sodium orthoniobate in P2/c | HSEsol | formation energy -2.32 eV/atom
Cu3Ga2IrO6 in C2/m | r2SCAN+U | formation energy -1.28 eV/atom
ordered Ga0.875Al0.125P in F-43m | r2SCAN+rVV10 | formation energy -0.54 eV/atom
silver copper sulfide in Cmcm | r2SCAN | formation energy -0.18 eV/atom
Al17 Au1 Co21 Te2 in I4mm | r2SCAN | formation energy -0.40 eV/atom
C3 O8 Sc10 in R-3m | r2SCAN | formation energy -2.70 eV/atom
Al3 Cu1 N5 P1 in C222_1 | r2SCAN+rVV10 | formation energy -1.16 eV/atom
Ge3 La1 Ru1 in Pm-3n | r2SCAN | formation energy -0.60 eV/atom